When a sheet of 4H-tin(IV) sulfide (thickness 1 layer) is calculated with PBEsol+D3(BJ), the ionization potential is 6.83 eV. In experiments on SnS2 (P-3m1), the ionisation energy is 6.44 eV (single crystal, 300 K, slight surface contamination, possible band bending, XPS).

We ran LDA on the (10-10) surface of TiO (P-62m) (15.6 Å film) and found that its D(E) averaged from about 0.2 eV below to about 0.2 eV above E$_{F}$ is 0.432 states/eV per atom.

When GeSi$_{5}$ (C2/m, no. 12) is calculated with PBE, the cell length a is 6.751 angstrom, the b-axis length is 11.69 angstrom, the cell parameter along the c axis is 6.750 angstrom, the D$_{calc}$ is 2.817 g/cm³, the average nearest-neighbor distance ⟨d$_{NN}$⟩ is 2.375 angstrom and the cell angle beta (conventional cell) is 109.5 degrees.

We ran PBE on a sheet of TiSnPtSe$_{6}$ (Cm, no. 8) (2L) and found that its ionization potential is 5.34 eV.

When the (11$\bar{2}$0) MgZnO$_{2}$ surface (R$\bar{3}$m, no. 166) (film thickness 6.0 Å) is calculated with rigid-ion Morse (force field), the E$_{surf}$ is 1.96 J/m^2.

When the (110) PdPtS$_{2}$ surface (Pmm2, no. 25) (film thickness 6.0 Å) is calculated with PET-OMAD-S (machine-learned potential), the E$_{surf}$ is 0.73 J/m^2.

When the (001) fcc elemental silver surface (film thickness 4.1 Å) is calculated with r²SCAN, the D(E) averaged from about 0.2 eV below to about 0.2 eV above E$_{F}$ is 0.311 states/eV per atom.

When HfTaW$_{2}$O$_{8}$ (P$\bar{1}$, no. 2) is calculated with LAK (remark: doubtful: it includes the strain energy of another functional's geometry), the mixing energy relative to HfW$_{3}$O$_{8}$ and HfTa$_{3}$O$_{8}$ in the C2/m structure is -5.034 meV per atom.

We ran PBEsol on the (110) surface of PtSn4 (Ccce) (5.6 Å film) and found that its E$_{surf}$ is 0.67 J/m^2.

We ran PBE on In$_{5}$GaP$_{6}$ (P31m, no. 157) and found that its cell length a is 7.185 angstrom, its cell parameter along the c axis is 6.810 angstrom, its D$_{calc}$ is 4.526 g/cm³, its average nearest-neighbor distance ⟨d$_{NN}$⟩ is 2.497 angstrom and its closest atom–atom distance is 2.406 angstrom.

We ran PBE+D3(BJ) on NbMoS$_{4}$ (C2/m, no. 12) and found that its E$_{f}$ is -1.08 eV atom⁻¹.

We ran PBE on InGa$_{3}$Al$_{2}$N$_{6}$ (Cm, no. 8) and found that its cell length a is 16.89 angstrom, its b-axis length is 3.236 angstrom, its cell parameter along the c axis is 5.282 angstrom, its D$_{calc}$ is 5.314 g/cm³, its average nearest-neighbor distance ⟨d$_{NN}$⟩ is 1.940 angstrom and its cell angle beta (conventional cell) is 90.05 degrees.

We ran r²SCAN on molybdenum mononitride (MoN) (P6$_{3}$/mmc, no. 194) and found that its D(E) averaged from about 0.4 eV below to about 0.4 eV above E$_{F}$ is 0.414 states/eV per atom.

We ran PBE on the (11$\bar{2}$0) TaSiC$_{2}$ surface (P3m1, no. 156) (film thickness 8.0 Å) and found that its vacuum work function is 4.08 eV.

We ran PBE+D3(BJ) on Ge$_{2}$CO$_{2}$ (I$\bar{4}$m2, no. 119) and found that its cell length a is 3.139 angstrom and its cell parameter along the c axis is 12.44 angstrom.

We ran r²SCAN on a (11-20) film of MgZnSe$_{2}$ (~10 Å thick, outermost Se replaced by Te) and found that its conduction band minimum below the vacuum level is 3.20 eV.

We ran PBE0@PBE on a sheet of WSSe (P-3m1) (2 layers) and found that its conduction band minimum below the vacuum level is 2.77 eV.

When YScAlN3 (Pmmm) is calculated with LDA, the hole eff. mass (directional harmonic avg.) is 0.382 m_0.

When substitutional Cd on the Al site in AlGaP$_{2}$ (P$\bar{4}$m2, no. 115) (1 out of 8) is calculated with MACE-MPA-0 (machine-learned potential), the substitution energy E$_{sub}$ is 1.18 eV.

When a neutral native N interstitial in InGa$_{5}$Sc$_{2}$N$_{8}$ (P$\bar{4}$2m, no. 111) (supercell size: 32 atoms) is calculated with r²SCAN, the net spin magnetization integrated over the cell is 1 Bohr magnetons and the largest on-site spin moment is 0.212 Bohr magnetons.

We ran PBEsol on KTl$_{2}$Bi$_{3}$S$_{6}$ (C2/m, no. 12) (remark: doubtful: it relaxed to a cell whose proportions differ from the given one's by over 8%) and found that its incompressibility is 46 GPa.

We ran PBE0@PBE on a neutral O vacancy (site 4 of 8) in HfZr2GeO8 (Pm) (24-atom cell) and found that its calculated largest spacing between adjacent energy levels near the Fermi level is 5.447 eV and its calculated HOMO-LUMO gap is 5.447 eV.

We ran PBEsol on the (110) In$_{3}$PAs$_{2}$ surface (C222$_{1}$, no. 20) (film thickness 11.4 Å) and found that its average nearest-neighbor distance ⟨d$_{NN}$⟩ is 2.589 angstrom, its slab thickness between the outermost nuclei is 10.19 angstrom and its closest atom–atom distance is 2.524 angstrom.

When the (001) surface of CrB-type SrSi (Cmcm) (12.1 Å film) is calculated with PBEsol (remark: doubtful: it includes the strain energy of another functional's geometry), the E$_{surf}$ is 0.72 J/m^2.